{"compound": "WB/AlN (10-10)", "method": "r2SCAN with HSE06 band edges", "remark": "this method failed its lab check", "n-type Schottky barrier height [eV]": 2.72, "p-type Schottky barrier height [eV]": 2.89}
{"compound": "NbNi3/GaN (10-10)", "method": "r2SCAN with HSE06 band edges", "remark": "this method failed its lab check", "n-type Schottky barrier height [eV]": 0.80, "p-type Schottky barrier height [eV]": 2.36}